Calculated properties

We ran ωB97X-V on the transition state of the gas-phase silylation MoBr4 + SiH2Cl2 → Mo(SiHCl2)Br3 + HBr (triplet path) and found that its bond-forming H···Br distance is 1.70 Å and its Mayer bond order (MBO) of the H–Br bond being formed is 0.41.
When an O atom (of a hydroxyl; neighbours Zn at 2.04 Å (which has 5 O), Zn at 2.06 Å (4 O), In at 2.21 Å (5 O); H at 0.984 Å; 0.98 Å from the defect) at two interstitial H from a split H2 (charge 0; as one H on metal and a hydroxyl; the metals nearest to either H are Zn at 1.7 Å, In at 2.1 Å, Zn at 2.5 Å, Zn at 2.5 Å and In at 2.7 Å) in a-InGaZnO4 (cooling rate 270 K/ps) is calculated with HSE06 ΔSCF on r2SCAN geometries (remark: a learned potential made the glass), the O 1s core-level shift (CLS) from the mean O binding energy in the pristine film is 1.55 eV.
When a Zn atom (bonded to 4 O; 2.57 Å from the defect) at interstitial H (charge -1; as a hydroxyl; nearest metals Zn at 2.6 Å, In at 2.6 Å, In at 2.7 Å, In at 2.8 Å and In at 2.8 Å) in In-Zn-O in the amorphous phase (In:Zn at. ratio 5:1) is calculated with r2SCAN (remark: such values missed their lab check; a learned potential made the glass; it may ionize in a larger cell; metals trap two of the electrons, and in HSE06 such forms are almost never as stable as charge +1; includes a lasting rearrangement of the glass; the sign means little, as η is near 1), the ⁶⁷Zn quadrupolar coupling constant C_Q is -24.4 MHz and the ηQ is 0.95.
We ran r2SCAN on BP [F-43m, #216] (in shear on (111) along [1-10], other stresses relaxed) and found that its shortest interatomic distance d(B–P) at the highest stress for pairs that were neighbours before straining is 1.9 Å and its longest B-P distance at maximum stress among pairs that are neighbours in the undeformed lattice is 2.09 Å.
When the reaction O-H* + O-Sn(OMe)3* → (O)2Sn(OMe)2* + MeOH (later ligand exchange; following O-H* + Sn(OMe)4 → O-Sn(OMe)3* + MeOH; the grafted Sn is bonded to one O and one OH of the surface) on amorphous SiO2 surface with 4.1 OH groups per square nanometer (1.45 nm² cell) is calculated with r2SCAN+rVV10 (remark: one patch of a glass that a learned potential made), the top of the slab's occupied states referenced to vacuum after the step once any gaseous product has left is -7.22 eV, the position of the reacted slab's lowest empty electronic state relative to E_vac after release of any product gas is -2.76 eV and the change in outward dipole moment per cell from the pre-reaction to the post-reaction surface (any gaseous product removed) is 0.03 e Å.
When a shorted KNbO3-based FeCAP (P4mm phase, (001) orientation) with Pt(001) electrodes (16 cation planes thick, ending in NbO2 below and KO above, fcc Pt strained to fit the film, abrupt single-domain model, polarized toward the top interface) is calculated with r2SCAN+rVV10 (remark: not checked against measurements; a band edge is near the Fermi level in r2SCAN+rVV10, so carriers may spill into the film), the OOP polarization at E = 0 for the atomic configuration at the center of the film is 37.5 μC/cm² and the mid-film electric displacement is 37.5 μC/cm².
We ran TASK on interstitial hydrogen near the interface between amorphous HfO2 and the underlying amorphous Al2O3 (1.0 Å into the amorphous Al2O3 from interface 1, bonded to 1 O at charge +1, bonded to 1 Al + 1 Hf at charge -1) (remark: one site in one model; the H stays a proton, with its electrons on the stack's own atoms; the same calculation in HSE06 missed its lab check) and found that its effective electron correlation energy, U_eff, of the defect in charge state 0 is -3.53 eV.
When Mo at a Si site of the [001] Σ5 (310) symmetric tilt grain boundary in C1 (CaF2-type) CoSi2 (most stable site, one solute atom per 0.89 nm²) is calculated with r2SCAN, the closest Mo-Si separation at the solute atom is 2.42 Å, the closest Mo-Co separation at the solute atom is 2.58 Å, the atoms-in-molecules (AIM) charge of the Mo solute atom is 0.48 e, the μ_Hirshfeld(Mo solute) is 0.00 μB and the Voronoi volume VV of solute Mo is 14.1 Å³.
We ran binary-encounter-Bethe (BEB) theory on G0W0 levels//ωB97X-D3(BJ) on gaseous AlH2(SMe) (name: dihydrido(methanethiolato)aluminium) (remark: not checked against measurements) and found that its electron-impact total ionization cross section (TICS) at 70 eV is 11.2 Å², its electron-impact total ionization cross section (TICS) at 100 eV is 10.4 Å², its electron-impact total ionization cross section (TICS) at 200 eV is 7.73 Å², its electron-impact total ionization cross section (TICS) at 500 eV is 4.31 Å² and its electron-impact total ionization cross section (TICS) at 1000 eV is 2.55 Å².
We ran r2SCAN with semicore states on an O atom (bonded to 1 Ga and 2 Zn at 1.84 to 1.91 Å) in amorphous 1:4:1 indium-gallium-zinc oxide (defect-free, quenched sample 8) (remark: such values missed their lab check; a learned potential made the glass) and found that its ¹⁷O C_Q is 4.45 MHz.
We ran r2SCAN on a Sr–Si defect pair (Sr(Zr)–Si(Zr)) in m-ZrO2 (charge -2, C1 symmetry, local vibrational mode: the 3rd highest of 3, mainly a stretch of O-Si) (remark: the structure may be metastable in r2SCAN) and found that its normalized kinetic energy distribution (KED) weight in the mode for a neighboring O atom 1.66 Å away from the defect's Si is 0.64, its fraction of the mode's kinetic energy localized on the defect's Si atom is 0.18, its normalized kinetic energy distribution (KED) weight in the mode for a neighboring O atom 1.63 Å away from the defect's Si is 0.06 and its normalized kinetic energy distribution (KED) weight in the mode for a neighboring O atom 1.67 Å away from the defect's Si is 0.06.
When an antiparallel bilayer of MgBr2 on GaSe in AbbA AcB stacking (sites lettered from the bottom, anions in capitals, strained to a common lattice) is calculated with HSE06-D3(BJ) on r2SCAN+rVV10 geometries (remark: not checked against measurements), the Δφ (electrostatic potential in vacuum, above minus below) is 31.9 mV.
We ran HSE06 on Tc replacing In in bixbyite In2O3 [Ia-3, #206] (charge +2, spin 1, on the In site with 6 O at a mean 2.19 Å, about C2 symmetry, nucleus: Tc with 6 O at 1.90 to 2.13 Å, part of the defect and with the most spin) and found that its atomic spin population (Voronoi partitioning) is 1.569 electrons, its integrated s spin density inside the atomic PAW sphere is 0.007 electrons, its l = 1 component of the spin population in the atom's PAW sphere is 0.005 electrons, its d-orbital spin population in the atom's PAW sphere is 1.508 electrons and its f component of the site's PAW-sphere spin magnetisation is 0.001 electrons.
When SiH3Cl* → SiH3* + Cl* on the Si-terminated NbSi2(10-12) surface with 3.9 N(CH3)2/nm² preadsorbed (1.53 nm² cell) is calculated with r2SCAN+rVV10//rev-vdW-DF2 (remark: not checked against measurements; an adsorbed state may be short-lived; the surface itself rearranges), the reaction energy for separately adsorbed reactants and products is -0.81 eV.
When the reactant complex of the gas-phase protolysis Ta((CH3)3CN)(N(CH3)2)3 + H2O2 → Ta((CH3)3CN)(N(CH3)2)2(OOH) + HN(CH3)2 (singlet) is calculated with PBE0-D3(BJ)//ωB97X-D3(BJ) (remark: not checked against measurements), the relative enthalpy at 298 K (vs. separated reactants) is -33.9 kJ/mol.
When an O atom (neighbours Ga at 1.88 Å (which has 4 O), Ga at 1.91 Å (4 O), Ga at 1.91 Å (4 O); 2.65 Å from the defect) at interstitial H (charge -1; as H on metal; nearest metals Zn at 1.7 Å, Zn at 1.7 Å, Ga at 2.5 Å, Ga at 3.1 Å and Ga at 3.3 Å) in Ga-Zn-O in the amorphous phase (Ga:Zn at. ratio 2:1) is calculated with LAK ΔSCF on r2SCAN geometries (remark: not checked against measurements; a learned potential made the glass; usually not the lowest form at this charge; includes a lasting rearrangement of the glass; without the cell's charged background, about 0.2 eV higher per unit of positive charge), the O 1s core-level shift (CLS) from the mean O binding energy in the pristine film is 0.58 eV.
When interstitial B at the Σ9 (221)[1-10] symmetric tilt grain boundary in CsCl-type NiAl (one B atom per 0.25 nm² of boundary, pulled along its normal at 0 K with the lateral lattice held, 56-site bicrystal 4.0 Å across at its narrowest with boundaries 14 Å apart) is calculated with RPBE (remark: not checked against measurements; a lower structure of the boundary may exist; a rearranged structure's, as it gave way in part first, so it may depend much on the loading steps; usually a few % past an instability), the peak normal stress σ_max in an ab initio tensile test is 16.2 GPa.
When an O atom (bonded to 3 Zn; 3.33 Å from the defect) at an O vacancy holding one H (charge -1; as H on metal; the missing O was bonded to 3 In and 1 Zn; nearest metals In at 2.2 Å, In at 2.2 Å, Zn at 2.3 Å, In at 2.3 Å and In at 3.1 Å) in amorphous In-Zn oxide (In:Zn = 1:2) is calculated with LAK on r2SCAN geometries (remark: such values missed their lab check; a learned potential made the glass; it may ionize in a larger cell; metals trap two of the electrons, and in HSE06 such forms are almost never as stable as charge +1), the ¹⁷O C_Q is 4.50 MHz.
We ran transition-state theory on r2SCAN+rVV10 on a lone Na adatom on H/Si(111) with every first-layer Si atom bearing one H (remark: this method missed its lab check on barriers; may depend on the cell and k-mesh) and found that its single-path hopping rate in the most favorable direction at 25 °C is 3.8e+09 s⁻¹, its single-path hopping rate in the most favorable direction at 100 °C is 1.4e+10 s⁻¹ and its single-path hopping rate in the most favorable direction at 250 °C is 6.5e+10 s⁻¹.
We ran r2SCAN on Ca replacing Ta in TaN [P-6m2, #187] (remark: not checked against measurements; a structure wasn't relaxed in its final electronic state) and found that its solution energy of Ca relative to bulk Ca and bulk Ta is 2.87 eV.
When the reaction ZrCp2Cl2* + H* → ZrCpCl2* + CpH* on Si-terminated ZrSi2(021) (axes c < a < b) is calculated with optB88-vdW//rev-vdW-DF2 (remark: this method puts whole depositions too far uphill), the reaction energy for separately adsorbed reactants and products is -0.73 eV.
When W on Ga's site with added H near the interface of amorphous Al2O3 on β-Ga2O3(-201) (0.3 Å into the β-Ga2O3 from interface 1) is calculated with HSE06 (remark: one site in one model; this method missed its lab check), the isotropic hyperfine coupling constant A_iso of the 183W nucleus with the most spin density, charge state 0 is -111.0 MHz.
We ran rev-vdW-DF2 on Ru(C2H5)Cp(CO)2 adsorbed on Ru(10-15) precovered with 8.9 CO per nm² (1.69 nm² cell) (remark: this method missed its lab check on clean surfaces; it binds differently on the clean surface) and found that its adsorption energy penalty vs. the clean surface (positive = weaker binding) is 1.14 eV.
We ran harmonic transition-state theory on optB88-vdW//rev-vdW-DF2 on the reaction Al(CH3CH(CH2)CH3)(hfac)* → Al(hfac)* + CH3CH(CH2)CH3* on Al/Cu-terminated η2-CuAl(001) (axes b < c < a) (hfac: hexafluoroacetylacetonate) (remark: the same calculation in rev-vdW-DF2 missed its lab check on barriers) and found that its log10 kf(200 °C) in s⁻¹ is -7.0, its log10 kf(300 °C) in s⁻¹ is -3.5, its log10 kf(400 °C) in s⁻¹ is -1.0 and its log10 of the reverse rate constant in s⁻¹ at 300 °C, per site at unit coverages is 1.2.